Relaxed structures from a DFT study of rock-salt MgO with 2 Al for Mg and 1 Mg vacancy in 16 formula units; lowest arrangement found, stress-free

They can include metastable forms, forms that only their symmetry keeps from distorting, and reference structures, such as a clean host or a free molecule. Many lattices were held, and may come from another functional. Learned potentials proposed many of the starting structures, and made any amorphous part.

A crystal, started in the rock salt structure (Al2Mg13O16), relaxed in PBEsol with the lattice free:
{"group": "I4/mmm", "cell": {"a": 8.361, "c": 8.354}, "sites": [["Al", "4c", 0, 0.5, 0], ["Mg", "2a", 0, 0, 0], ["Mg", "8h", 0.2456, 0.2456, 0.5], ["Mg", "16n", 0, 0.2448, 0.2542], ["O", "4d", 0, 0.5, 0.25], ["O", "4e", 0, 0, 0.2353], ["O", "8f", 0.25, 0.25, 0.25], ["O", "8i", 0, 0.2632, 0], ["O", "8j", 0, 0.2792, 0.5]]}

A crystal, started in the rock salt structure (Al2Mg13O16), relaxed in r2SCAN+rVV10 with the lattice free:
{"group": "I4/mmm", "cell": {"a": 8.314, "c": 8.304}, "sites": [["Al", "4c", 0, 0.5, 0], ["Mg", "2a", 0, 0, 0], ["Mg", "8h", 0.2455, 0.2455, 0.5], ["Mg", "16n", 0, 0.2446, 0.2543], ["O", "4d", 0, 0.5, 0.25], ["O", "4e", 0, 0, 0.2357], ["O", "8f", 0.25, 0.25, 0.25], ["O", "8i", 0, 0.263, 0], ["O", "8j", 0, 0.279, 0.5]]}

A crystal, started in the rock salt structure (Al2Mg13O16), relaxed in LDA with the lattice free:
{"group": "I4/mmm", "cell": {"a": 8.27, "c": 8.256}, "sites": [["Al", "4c", 0, 0.5, 0], ["Mg", "2a", 0, 0, 0], ["Mg", "8h", 0.2455, 0.2455, 0.5], ["Mg", "16n", 0, 0.2445, 0.2543], ["O", "4d", 0, 0.5, 0.25], ["O", "4e", 0, 0, 0.2357], ["O", "8f", 0.25, 0.25, 0.25], ["O", "8i", 0, 0.2627, 0], ["O", "8j", 0, 0.2785, 0.5]]}
